Computed values

| compound | symmetry | case | functional | result |
|---|---|---|---|---|
| triclinic CuGaCl₂I₂ | P1 | Te substituting for Cl (Te_Cl) (site 1 of 2), 1 in 12 | r²SCAN | energy of substitution 1.95 eV |
| trigonal Cs₂TcF₆(112̄0) surface | P3̄m1 | 6.2 Å film | GGA-PBEsol | surface energy 0.26 J/m2 |